Computed values

intermetallic Hf3TiNi2 in Fd-3m; r2SCAN meta-GGA; bulk modulus B0 141 GPa
Bi2SeS2 in Pnma; r²SCAN+rVV10; bulk modulus B0 30 GPa
intermetallic Cu7Ag in Pmmm; r2SCAN meta-GGA; bulk modulus B0 150 GPa
LiSiC in P-3m1; r2SCAN meta-GGA; bulk modulus B0 63 GPa